Calculated properties

| crystal | system | theory | remark | result |
|---|---|---|---|---|
| CH3CH2I adsorbed on Pt(111) | - | detailed balance with unit sticking on r²SCAN+rVV10//rev-vdW-DF2 | the same calculation in rev-vdW-DF2 missed its lab check on binding energies | log10(k$_{des}$/s⁻¹) at 200 °C 1.1; log10(k$_{des}$/s⁻¹) at 300 °C 3.7; log10(k$_{des}$/s⁻¹) at 400 °C 5.5 |
| gaseous SF4 | - | PBE0-D3(BJ) | - | dipole moment 0.61 D; E$_{HOMO}$ -9.93 eV; calculated HOMO/LUMO gap, ΔE$_H$-L 7.87 eV; E$_{ZPVE}$ 30.8 kJ/mol; standard molar entropy at 298 K 295 J/(mol K); harmonic wavenumber of the strongest infrared band 740 cm-1 |
| H interstitial in amorphous InGaZnO$_4$ (cooling rate 270 K/ps) | structure 6, 168 atoms per cell, E$_F$ = E$_C$, μ = ½E(H$_2$) | DD-PBE0 | a learned potential made the glass; the activation energy is too high, to judge by measurements | combined formation (lowest) and long-range migration energy, E$_f$ + E$_b$, in the +1 charge state 0.51 eV |
| wurtzite aluminum nitride | point defect Cl$_{\mathrm{N}}$, charge -1, spin 1/2, about Cs symmetry, nucleus: Al with 4 N at 1.87 to 1.90 Å, 5.22 Å from the atom with the most spin, mean of 2 alike | DD-PBE0 on HSE06 geometries | the sign means little, as η is near 1 | ²⁷Al C$_Q$ -2.47 MHz |
| the gas-phase dissociative ionization e⁻ + WH2Cl4 → WH2Cl3 + Cl⁺ + 2 e⁻ | - | CCSD(T)//ωB97X-D3(BJ) | not checked against measurements; a structure keeps a stray imaginary mode | thermodynamic threshold energy at 0 K 15.57 eV |
| HBr-adsorbed a-HfO$_2$ (10.0 HBr/nm², initially bare surface) | reaction HBr(g) → HBr(surface, split or whole), A = 1.20 nm² per surface cell | r²SCAN+rVV10 | not checked against measurements; a rebuilt layer, which a real surface needn't reach; one patch of a glass that a learned potential made | mean differential reaction energy over the range from zero to this coverage -1.16 eV; mean ΔE$_{rxn}$ from 7.5 nm⁻² up to this coverage -0.55 eV |
| initially bare W(110), after adsorbing 14.2 Cl per nm² | 0.85 nm² cell | r²SCAN+rVV10 | a rebuilt layer, which a real surface needn't reach; this method missed its lab check on level shifts | work function 5.75 eV; ΔWF vs. unmodified surface 0.81 eV |
| amorphous In-Zn mixed oxide with a molar In-to-Zn ratio of 1:1 | O atom (bonded to 2 In and 2 Zn; 2.78 Å from the defect) at an O vacancy (charge 0; the missing O was bonded to 2 In and 3 Zn; nearest metals Zn at 1.7 Å, In at 2.0 Å, Zn at 2.2 Å, Zn at 2.6 Å and In at 2.6 Å) | LAK on r²SCAN geometries | such values missed their lab check; a learned potential made the glass | ¹⁷O C_Q -2.26 MHz |
| the reaction Sc(CH3)Cl2* + H* → ScCl2* + CH4* on Al/Sc-terminated Al3Sc(111) | - | optB88-vdW//rev-vdW-DF2 | the same calculation in rev-vdW-DF2 missed its lab check; the saddle is only one stage's, and another may be higher; DFT didn't follow the whole path | activation barrier with respect to the separately adsorbed reactants 0.83 eV |
| electron-impact ion-pair formation from gas-phase CF$_3$CH$_2$OCF$_2$CHF$_2$ yielding CF$_3$CH$_2$OCF$_2$⁺ and CHF$_2$⁻ | parent molecule: 1,1,2,2-tetrafluoroethyl 2,2,2-trifluoroethyl ether | PBE0-D3(BJ)//ωB97X-D3(BJ) | not checked against measurements | thermodynamic threshold energy at 0 K 10.94 eV |
| stepped (000$\bar{1}$) surface of 4H-SiC (bilayer step height), all other surface sites capped by H | reaction SiH2Cl2(g) → SiH2Cl* + Cl* (dissociative adsorption; SiH2Cl goes to the C atom and Cl to the Si atom) at an atom of a step's edge and a top atom bonded to it (bare Si and bare C), lateral cell area of 2.62 nm² | r²SCAN+rVV10 | - | zero-point vibrational contribution to ΔE$_{ads}$ in the pre-reaction state 0.01 eV; ZPE contribution to the overall reaction energy, from the separated reactants to the product 0.06 eV |
| the second intermediate in the aqueous cleavage of the Sb-O bond of Sb(OH)2-OSb(OH)2 (a cluster model of the native oxide of a III-V compound of Sb) by water | 3 further explicit waters, in pure water, associative path; at this point: adduct | B3LYP-D4/C-PCM | - | Sb–O(leaving group) distance 2.209 angstrom |